Computed values

ωB97X-D3(BJ) run on Ti(CH₃)Cl₃ + SiH₂I₂ → Ti(CH₃)Cl₂I + SiH₂ClI (gas-phase ligand exchange) finished: Ti-Cl distance (reacting bond in the first reactant) = 2.17 Å, Ti-Cl Mayer bond order (reacting bond in the first reactant) = 1.15, Hirshfeld charge on the Ti in the first reactant = 0.45 e, Si-I distance (reacting bond in the second reactant) = 2.41 Å, Si-I Mayer bond order (reacting bond in the second reactant) = 1.18, Hirshfeld charge on the Si in the second reactant = 0.24 e